Computed values

According to DFT (r2SCAN), Nb₂MoRu (Fm-3m) has a modulus of rigidity of 108 GPa and a Young modulus of 282 GPa. According to r2SCAN+rVV10, Eu2Y (I4/mmm) has a modulus of rigidity of 14 GPa and a Young modulus of 34 GPa. At the DFT-PBEsol level, CoNi₇Si₈ (P-1) shows a modulus of rigidity of 88 GPa and a Young modulus of 230 GPa. According to DFT (r2SCAN), Ga₂Si₂O₇ (P-1) has a modulus of rigidity of 72 GPa and a Young modulus of 185 GPa.